Calculated properties

## a free-standing (011) film of 8 cation layers cut from polar orthorhombic (Pca21) HfO2, polar axis c, with 1 × (O replaced by 2 F) on each face per 37 Å² cell
one-shot HSE06 on r2SCAN+rVV10 orbitals and geometries results
remark: not checked against measurements; includes the effect of the field from its faces' net charge; it may have no barrier to the lower form; only metastable
excess energy per surface area (mean of both faces, relative to the crystal and free HF and H2O at 0 K): 0.472 J/m²
energy relative to the bulk monoclinic (P21/c) phase and free HF and H2O at 0 K: 208.6 meV per cation

## a free-standing (001) film of 4 cation layers cut from tetragonal (P42/nmc) Hf0.5Zr0.5O2, indexed on a 3.6 × 3.6 × 5.2 Å cell, Hf and Zr in alternate planes, in-plane lattice relaxed, with areas as cut, bare
one-shot HSE06 on r2SCAN+rVV10 orbitals and geometries results
remark: not checked against measurements; the film left that phase as it relaxed, and what it became depends on the search
excess energy per surface area (mean of both faces, relative to the crystal): 0.770 J/m²
energy relative to the bulk monoclinic (P21/c) phase: 433.6 meV per cation

## substrate-free ZrO2 film 6 cation layers thick, cut parallel to the (100) plane of the tetragonal P42/nmc crystal, pristine surface, indexed using lattice parameters 3.6, 3.6 and 5.2 Å
PBEsol on r2SCAN+rVV10 geometries results
remark: not checked against measurements; the film left that phase as it relaxed, and what it became depends on the search
excess energy per surface area (mean of both faces, relative to the crystal): 1.153 J/m²
energy relative to the bulk monoclinic (P21/c) phase: 527.3 meV per cation
magnitude of the difference between its faces' vacuum levels: 0.00 eV

## unsupported w-AlN(0001) film (P6_3mc, 10 cation layers), before adsorption
PBEsol on r2SCAN+rVV10 geometries results
remark: not checked against measurements; unsure, as the film's gap is nearly or fully closed in r2SCAN+rVV10; includes the effect of the field from its faces' net charge
excess energy per surface area (mean of both faces, relative to the crystal): 3.742 J/m²
energy relative to the bulk wurtzite (P63mc) phase: 389.2 meV per cation

## free-standing (0001) film of 4 cation layers cut from hexagonal (P-3m1) La2O3, 3.9 × 3.9 × 6.1 Å cell setting, 2×2 lateral supercell, uptake of 3 H2O per 53 Å² of each surface
r2SCAN on r2SCAN+rVV10 geometries results
remark: not checked against measurements; the film left that phase as it relaxed, and what it became depends on the search; the phase may yet survive in DFT
excess energy per surface area (mean of both faces, relative to the crystal and free H2O at 0 K): -0.501 J/m²
energy relative to the bulk hexagonal (P-3m1) phase and free H2O at 0 K: -209.0 meV per cation